DFT (r2SCAN) gives Cs2SnCl4I2 [I4/mmm] a conduction-band effective mass of 0.44 m_e.
rVV10 predicts that Si2HCl5 [P21/c] (remark: doubtful) has a conduction-band effective mass of 1.99 m_e.
r2SCAN+rVV10 gives MgSb4Te7 [P-3m1] a conduction-band effective mass of 0.16 m_e.
DFT (r2SCAN) predicts that Ca2Sn4Se3S3 [P2/m] has a conduction-band effective mass of 0.22 m_e.
DFT (r2SCAN) predicts that ZrSnSe2S2 [P-4] has a conduction-band effective mass of 0.65 m_e.
DFT (LDA) predicts that C10H10F6IN2P [C2/m] (-1% equibiaxial strain in (100)) has a conduction-band effective mass of 2.44 m_e.
r2SCAN+D4 gives C6H8N2O2 [P21/c] (-1.2% equibiaxial strain in (001)) a conduction-band effective mass of 2.70 m_e.
DFT-PBEsol gives Ba2CoZnO2S2 [P3m1] (remark: doubtful: the gap is so narrow that the bands may be inverted) a conduction-band effective mass of 5.82 m_e.
DFT (LDA) gives GeSi5 [P-3m1] (+2% uniaxial strain along [0001], other dimensions held) (remark: doubtful: the gap is so narrow that the bands may be inverted) a conduction-band effective mass of 0.27 m_e.
DFT (r2SCAN) gives InAl6P7 [R3m] (+1% [11-20] uniaxial strain) a conduction-band effective mass of 0.34 m_e.
DFT (r2SCAN) gives Fr4K2ICl5 [P-3m1] (at 6 GPa) a conduction-band effective mass of 0.42 m_e.
HISS predicts that Li2GeF6 (lithium hexafluorogermanate) [P321] has a conduction-band effective mass of 0.79 m_e.